Computed values

1. tetragonal K$_{2}$CdF$_{2}$Cl$_{2}$ in No. 123: PBEsol+D3 (remark: doubtful: it includes the strain energy of another functional's geometry) E$_{form}$ -2.13 eV/atom